Simulation summary

## carbon-doped oxide (SiCOH) with one CH3 for every three Si (amorphous Si30C10O55H30 model), reaction Si-O + H2S → Si-SH + H-O of one molecule with one Si-O bond, at one 1.62 Å bond picked as typical, with the attacked Si bonded to 4 O, and the leaving O to 2 Si at an angle of 137° to the bond, at the transition state
r2SCAN+rVV10 results
remark: the glass is a bond-switching model; the attacked bond doesn't fully break
Si(attacked)–O(leaving) distance: 1.88 angstrom
Si–S_mol distance at the attacked Si: 2.49 angstrom
distance d(S–H) between the molecule's S and the H being transferred: 1.78 angstrom
distance of the transferred hydrogen atom from the leaving oxygen atom: 1.08 angstrom

## F-43m GaAs host with calcium incorporated at 3.12% of the gallium lattice positions (6.9×10²⁰ cm⁻³), periodic array of neutral dopants, at the undoped r2SCAN lattice, no spin-orbit coupling
HSE06 on r2SCAN geometries results
remark: this method missed its lab check
absorption-edge blueshift: 0.356 eV
hole optical mass: 0.522 mₑ
ħω_p: 1.35 eV

## amorphous oxide of Ga and Zn in the atomic ratio 1:1, O atom (bonded to 2 Ga and 2 Zn at 1.81 to 2.48 Å), defect-free, quenched sample 7
r2SCAN with semicore states results
remark: such values missed their lab check; a learned potential made the glass
NQCC C_Q for ¹⁷O: 4.35 MHz

## V_O–H complex near the a-Al2O3/1L-WSe2 interface, 1.7 Å into the amorphous Al2O3 from interface 1
HSE06+D3(BJ) results
remark: one site in one model; one charge is only metastable; the passivant doesn't stay bonded at the defect; a nearby site is lower; a lower state of another sort isn't counted; includes a wider rearrangement of the stack; an unsure charge correction; its depth differs with its charge; this method missed its lab check
(+3/+1) charge transition level above the VBM of monolayer WSe2: -0.67 eV

## aqueous scission of the Si-Si bond in Si(OH)F-Si by OH⁻ together with N(CH3)4⁺ on the edge of a 10-atom silicon cage terminated with H, a cluster model of Si (100), 3 further explicit waters, etchant at 1 mol/L, its parts already together, associative path
PBE0-D3(BJ)/SMD//B3LYP-D4 results
remark: this method missed its lab check
Δ‡G at 25 °C (greatest increase from the reactants or any preceding local minimum): 61.3 kJ/mol
log10 of the reaction rate per bond in 1/s from the Eyring equation at 25 °C with the preassociated etchant complex at 1 M: 2.1

## beta-Ga2O3, Pd-on-Ga substitution (Pd_{Ga}), on the Ga site with 6 O neighbours at a mean 2.00 Å, net spin 1 μB at charge 0 and 2 μB at charge -1
r²SCAN results
remark: this method missed its lab check
(-1/0) thermodynamic transition level above the valence band edge: 2.44 eV
(-1/0) thermodynamic transition level below the conduction band edge: 0.58 eV

## baddeleyite (ZrO2), Sr-on-Zr substitution paired with a C-on-O substitution (Sr_{Zr}–C_{O}), charge -2, on the O site with 4 Zr at 2.15 to 2.27 Å, atom: O with 2 Zr at 1.96 to 2.07 Å and 1 Sr at 2.35 Å, 2.3 Å from the defect
r2SCAN ΔSCF results
remark: such values missed their lab check
O 1s XPS chemical shift vs. the equivalent site in the defect-free crystal: -0.92 eV
O 1s core-level shift with respect to the site-averaged pristine bulk value: -1.14 eV
initial-state contribution to the O 1s core-level shift relative to the same site in the perfect crystal: -0.94 eV
final-state term of the O 1s CLS (referenced to the equivalent site in the defect-free bulk): 0.02 eV

## 4H-SiC, Cl-on-C substitution paired with a B-on-C substitution (Cl_{C}–B_{C}), 4H polytype, charge -1, spin 1/2, on the hexagonal site of C and the quasi-cubic site of C, about C1 symmetry, nucleus: C with 4 Si at 1.84 to 1.90 Å, 1.84 Å from the atom with the most spin
HSE06 results
smallest-magnitude principal value of the ¹³C hyperfine tensor: 33.0 MHz
intermediate-magnitude principal value of the ¹³C hyperfine tensor: 33.5 MHz
largest-magnitude principal component of the carbon-13 HFC tensor: 40.0 MHz
core-polarization contribution to the ¹³C isotropic hyperfine coupling constant: -0.55 MHz

## ScAl in Pm-3m, #221, Al vacancy (V_{Al}) diffusion, self-diffusion
optB86b-vdW on r2SCAN geometries results
remark: not checked against measurements; the whole cell distorts, so it may depend on the cell's size; an upper bound; activation energies built on it missed their lab check
migration barrier in all three dimensions: 2.46 eV

## CdSe in F-43m, cleavage on the (110) plane, cut between atomic planes 2.17 Å apart, with Cd and Se outermost on both sides
r²SCAN results
normal traction Tn at rigid opening δ = 1.4 Å: 4.53 GPa
normal traction Tn at rigid opening δ = 1.9 Å: 2.42 GPa
normal traction Tn at rigid opening δ = 2.6 Å: 0.93 GPa
normal traction Tn at rigid opening δ = 3.6 Å: 0.24 GPa

## antiferrodistortive SrTiO3, Cr-on-Ti substitution (Cr_{Ti}), charge +1, spin 1/2, about C1 symmetry, nucleus: Ti with 6 O at 1.83 to 2.09 Å, 3.94 Å from the atom with the most spin
DD-PBE0 on HSE06 geometries results
remark: some of the distortion may be the host's own
∫(ρ↑ − ρ↓) dV over the atom's Voronoi cell: 0.001 electrons

## Ru(0001) (clean), band of the rock of CH3 bonded to N (mixed with the antisymmetric N-C stretch of CH3 bonded to N; the 3rd highest in wavenumber of 3 such; 2 modes per cell) at the reacting site before the step SiMe3* → SiMe2* + Me* (earlier: SiMe3(NMe2) dissociates at its bond to NMe2), 1.0 nm² cell
r2SCAN+rVV10 results
remark: such values missed their lab check in r2SCAN+rVV10
lower end of the band's harmonic frequency range: 1040 cm^-1
harmonic wave number of the uppermost mode in the band: 1066 cm^-1